{"compound": "Ga2TeS2", "space_group": "No. 9", "system": "substitutional fluorine impurity at the tellurium site", "method": "r2SCAN+rVV10 with HSE06 band edges", "(1-/1+) defect level above the top of the valence band [eV]": 1.34, "(1-/1+) defect level below the bottom of the conduction band [eV]": 1.19}
{"compound": "BaSi2O2N2", "space_group": "No. 60", "system": "substitutional fluorine impurity at the oxygen site", "method": "DFT-HSE06", "(1-/1+) defect level above the top of the valence band [eV]": 4.29, "(1-/1+) defect level below the bottom of the conduction band [eV]": 0.15}
{"compound": "wurtzite GaN", "space_group": "No. 186", "system": "defect pair of a substitutional phosphorus impurity at the nitrogen site and a substitutional lithium impurity at the gallium site", "method": "DFT-r2SCAN", "remark": "Li_Ga–P_N(+4) can rearrange into a lower defect; Li_Ga–P_N(+4) has rearranged away from the named sites; Li_Ga–P_N(+2) can rearrange into a lower defect; Li_Ga–P_N can rearrange into a lower defect", "(2+/4+) defect level above the top of the valence band [eV]": -0.51}
{"compound": "Ba3Nb2O2(PO4)4", "space_group": "P-1", "system": "interstitial O", "method": "DFT-HSE06", "(2-/0) defect level above the top of the valence band [eV]": 3.20, "(2-/0) defect level below the bottom of the conduction band [eV]": 1.70}
{"compound": "Ba3ZnNb2O9", "space_group": "No. 164", "system": "niobium vacancy", "method": "r2SCAN with HSE06 band edges", "(1-/0) defect level above the top of the valence band [eV]": 1.82, "(1-/0) defect level below the bottom of the conduction band [eV]": 2.53, "(5-/1-) defect level above the top of the valence band [eV]": 2.25, "(5-/1-) defect level below the bottom of the conduction band [eV]": 2.10}
{"compound": "MgCd7O8", "space_group": "P3m1", "system": "Pr on Cd's site, site 3d at 0.5 0.5 0.99", "method": "DFT-HSE06", "remark": "4f levels left out", "(0/1+) defect level above the top of the valence band [eV]": 1.44, "(0/1+) defect level below the bottom of the conduction band [eV]": 0.02}
{"compound": "quartz (SiO2)", "space_group": "No. 154", "system": "copper in an interstitial position", "method": "DFT-r2SCAN", "remark": "the host may rearrange around Cu_i(-1)", "(1-/1+) defect level above the top of the valence band [eV]": 4.95}
{"compound": "SrSnS3", "space_group": "No. 62", "system": "hydrogen in an interstitial position", "method": "DD-RSH-CAM", "remark": "further charges may be stable", "(0/1+) defect level above the top of the valence band [eV]": 1.87, "(0/1+) defect level below the bottom of the conduction band [eV]": 0.06, "(1-/0) defect level above the top of the valence band [eV]": 1.88, "(1-/0) defect level below the bottom of the conduction band [eV]": 0.05}
{"compound": "Mg2HgCdSe4", "space_group": "No. 121", "system": "substitutional lithium impurity at the magnesium site", "method": "DFT-HSE06", "(1-/1+) defect level above the top of the valence band [eV]": 0.42, "(1-/1+) defect level below the bottom of the conduction band [eV]": 1.56}
{"compound": "MoO3", "space_group": "Pna21", "system": "interstitial Li", "method": "DD-RSH-CAM", "(0/1+) defect level above the top of the valence band [eV]": 3.89, "(0/1+) defect level below the bottom of the conduction band [eV]": 0.02}
{"compound": "Rb2SrThS4", "space_group": "No. 10", "system": "rubidium on the strontium site", "method": "DD-RSH-CAM", "remark": "further charges may be stable", "(1-/1+) defect level above the top of the valence band [eV]": 1.03, "(1-/1+) defect level below the bottom of the conduction band [eV]": 3.01}
{"compound": "CaGa2O4", "space_group": "No. 33", "system": "calcium on the gallium site, 4a (0.15, 0.24, 0.35)", "method": "r2SCAN with HSE06 band edges", "(2+/3+) defect level above the top of the valence band [eV]": 0.94, "(2+/3+) defect level below the bottom of the conduction band [eV]": 3.94, "(1-/0) defect level above the top of the valence band [eV]": 1.82, "(1-/0) defect level below the bottom of the conduction band [eV]": 3.05}
{"compound": "A-type Y2O3", "space_group": "P-3m1", "system": "interstitial Y", "method": "r2SCAN with HSE06 band edges", "(2+/3+) defect level above the top of the valence band [eV]": 4.32, "(2+/3+) defect level below the bottom of the conduction band [eV]": 1.43, "(1+/2+) defect level above the top of the valence band [eV]": 4.47, "(1+/2+) defect level below the bottom of the conduction band [eV]": 1.28, "(0/1+) defect level above the top of the valence band [eV]": 5.03, "(0/1+) defect level below the bottom of the conduction band [eV]": 0.72}
{"compound": "SrAu2S2", "space_group": "No. 141", "system": "gold on the strontium site", "method": "DFT-HSE06", "(1-/1+) defect level above the top of the valence band [eV]": 0.65, "(1-/1+) defect level below the bottom of the conduction band [eV]": 1.77}
{"compound": "m-HfO2", "system": "defect pair of fluorine in an interstitial position and a substitutional yttrium impurity at the hafnium site", "method": "DFT-r2SCAN", "remark": "the host may rearrange around Y_Hf–F_i(-1); Y_Hf–F_i can rearrange into a lower defect", "(2-/1-) defect level above the top of the valence band [eV]": 0.93}
{"compound": "2H-MoS2", "space_group": "P63/mmc", "system": "interstitial Co", "method": "r2SCAN+rVV10 with HSE06 band edges", "(0/1+) defect level above the top of the valence band [eV]": 0.59, "(0/1+) defect level below the bottom of the conduction band [eV]": 0.88, "(1-/0) defect level above the top of the valence band [eV]": 0.86, "(1-/0) defect level below the bottom of the conduction band [eV]": 0.62}
{"compound": "anatase TiO2", "space_group": "No. 141", "system": "oxygen vacancy", "method": "r2SCAN with HSE06 band edges", "remark": "further charges may be stable", "(0/2+) defect level above the top of the valence band [eV]": 3.58, "(0/2+) defect level below the bottom of the conduction band [eV]": 0.06}
{"compound": "La(CN2)F", "space_group": "No. 63", "system": "nitrogen vacancy", "method": "DD-RSH-CAM", "(0/1+) defect level above the top of the valence band [eV]": 4.22, "(0/1+) defect level below the bottom of the conduction band [eV]": 0.80, "(3-/2-) defect level above the top of the valence band [eV]": 4.74, "(3-/2-) defect level below the bottom of the conduction band [eV]": 0.29}
{"compound": "Ba(PF6)F", "space_group": "P-1", "system": "Cl on F's site, site 2i at 0.28 0.59 0.59", "method": "DFT-HSE06", "(1+/2+) defect level above the top of the valence band [eV]": 1.59, "(1+/2+) defect level below the bottom of the conduction band [eV]": 7.10, "(0/1+) defect level above the top of the valence band [eV]": 1.73, "(0/1+) defect level below the bottom of the conduction band [eV]": 6.95}
{"compound": "α-Tb2S3", "system": "substitutional phosphorus impurity at the sulfur site, Wyck. 4c, x/a = 0.12, y/b = 0.25, z/c = 0.94", "method": "r2SCAN with HSE06 band edges", "remark": "4f levels left out", "(1-/1+) defect level above the top of the valence band [eV]": 1.13, "(1-/1+) defect level below the bottom of the conduction band [eV]": 0.19}
{"compound": "Ti2Pt2SnSi", "space_group": "No. 6", "system": "tin vacancy, site 1b, x/a = 0.37, y/b = 0.5, z/c = 0.62", "method": "DFT-HSE06", "remark": "further charges may be stable", "(1+/2+) defect level above the top of the valence band [eV]": 0.31, "(1+/2+) defect level below the bottom of the conduction band [eV]": 1.13, "(0/1+) defect level above the top of the valence band [eV]": 0.67, "(0/1+) defect level below the bottom of the conduction band [eV]": 0.77, "(1-/0) defect level above the top of the valence band [eV]": 0.71, "(1-/0) defect level below the bottom of the conduction band [eV]": 0.72}
{"compound": "rhombohedral BaTiO3", "space_group": "No. 160", "system": "substitutional copper impurity at the titanium site", "method": "r2SCAN with HSE06 band edges", "remark": "further charges may be stable", "(2-/1-) defect level above the top of the valence band [eV]": 1.58, "(2-/1-) defect level below the bottom of the conduction band [eV]": 2.38, "(3-/2-) defect level above the top of the valence band [eV]": 2.79, "(3-/2-) defect level below the bottom of the conduction band [eV]": 1.17}
{"compound": "cubic Sc2O3", "space_group": "Ia-3", "system": "Mg on Sc's site next to a vacancy of Sc", "method": "DFT-HSE06", "(1-/0) defect level above the top of the valence band [eV]": 1.39, "(1-/0) defect level below the bottom of the conduction band [eV]": 4.30}
{"compound": "ZnSn2O5", "space_group": "No. 63", "system": "zinc vacancy", "method": "r2SCAN with HSE06 band edges", "remark": "further charges may be stable", "(0/2+) defect level above the top of the valence band [eV]": 0.33, "(0/2+) defect level below the bottom of the conduction band [eV]": 2.41, "(2-/1-) defect level above the top of the valence band [eV]": 1.75, "(2-/1-) defect level below the bottom of the conduction band [eV]": 0.99}
{"compound": "TlSbP2S6", "space_group": "No. 4", "system": "substitutional chlorine impurity at the sulfur site, 2a (0.33, 0.42, 0.0)", "method": "r2SCAN+rVV10 with HSE06 band edges", "(1-/1+) defect level above the top of the valence band [eV]": 1.51, "(1-/1+) defect level below the bottom of the conduction band [eV]": 1.12}
{"compound": "Ba2OSe", "space_group": "No. 31", "system": "substitutional lanthanum impurity at the barium site, 2a (0, 0.07, 0)", "method": "r2SCAN+rVV10 with HSE06 band edges", "(0/1+) defect level above the top of the valence band [eV]": 2.88, "(0/1+) defect level below the bottom of the conduction band [eV]": 0.02}
{"compound": "Zn2TeS", "space_group": "No. 8", "system": "substitutional aluminum impurity at the zinc site, 2a (0, 0, 0)", "method": "DFT-HSE06", "(0/1+) defect level above the top of the valence band [eV]": 2.08, "(0/1+) defect level below the bottom of the conduction band [eV]": 0.02}
{"compound": "BeCdSi2P4", "space_group": "No. 82", "system": "cadmium vacancy", "method": "r2SCAN with HSE06 band edges", "(2-/1-) defect level above the top of the valence band [eV]": 0.91, "(2-/1-) defect level below the bottom of the conduction band [eV]": 1.14}
{"compound": "V2WO8", "space_group": "No. 8", "system": "substitutional fluorine impurity at the oxygen site, 2a (0.0, 0, 0.62)", "method": "DFT-HSE06", "remark": "further charges may be stable", "(0/1+) defect level above the top of the valence band [eV]": 2.02, "(0/1+) defect level below the bottom of the conduction band [eV]": 0.65}
{"compound": "Ca3SeS2", "space_group": "No. 164", "system": "sulfur vacancy", "method": "DD-RSH-CAM", "remark": "further charges may be stable", "(1+/2+) defect level above the top of the valence band [eV]": 1.81, "(1+/2+) defect level below the bottom of the conduction band [eV]": 2.02, "(0/1+) defect level above the top of the valence band [eV]": 2.85, "(0/1+) defect level below the bottom of the conduction band [eV]": 0.99}
{"compound": "AgInS2", "space_group": "No. 166", "system": "silver vacancy", "method": "r2SCAN with HSE06 band edges", "(1-/0) defect level above the top of the valence band [eV]": 0.02, "(1-/0) defect level below the bottom of the conduction band [eV]": 0.89}
{"compound": "Zn(NH3)CO3", "space_group": "No. 33", "system": "substitutional fluorine impurity at the oxygen site, 4a (0.22, 0.97, 0.17)", "method": "DFT-HSE06", "(1-/1+) defect level above the top of the valence band [eV]": 3.36, "(1-/1+) defect level below the bottom of the conduction band [eV]": 2.44}